formula  symmetry  case  observed  functional  conduction band minimum below the vacuum level [eV]
ivsite (HNa₃O₈S₂)  -  (010) facet, a half layer of Na termination above O, from the bulk band edges  -  r²SCAN  -0.7
K₃NbS₄  Pnma  (011) facet, S termination above S, from the bulk band edges  -  HSE06  3.0
Sr2CrTaO6  Fm-3m  (111) surface, ending in half a plane of Cr over SrO3, from the bulk band edges  -  r2SCAN+U  1.4
brownmillerite C2A  -  (110) facet, a half layer of Al termination above CaO, from the bulk band edges  -  r²SCAN  -0.2
Ca3CuIrO6  C2/c  (110) surface, ending in O over Ca, from the bulk band edges  -  HSE06  2.9
S₃Sb₄Se₃  P2₁/m  (001) facet, Se termination above Sb and S, from the bulk band edges  -  HSE06  4.1
Sr₂SiO₄ (distrontium silicate)  Fddd  (111) facet, Sr termination above O, from the bulk band edges  -  HSE06  -1.6
BaAu2SnS4  C2221  (011) surface, ending in AuS2 over 2 S, from the bulk band edges  -  r2SCAN+rVV10  4.5
As₄GeZn₂  Pnma  (100) facet, As termination above Zn₂GeAs, from the bulk band edges  -  HSE06  4.2
8H-carborundum  -  (101̄0) facet, SiC (out of Si₃C₃) termination above Si₂C₂ (out of Si₃C₃) and Si₂C₂, from the bulk band edges  SiC (6H, P63mc): electron affinity = 3.3 eV  HSE06  3.6
B₁₂H₁₈N₂Na₂  P3̄m1  (011̄1) facet, a half layer of H termination above a half layer of H and H₂B, from the bulk band edges  -  r2SCAN+rVV10  1.7
LuO₄W  P2/c  (001) facet, a half layer of O termination above a half layer of O and O, from the bulk band edges  -  HSE06  3.6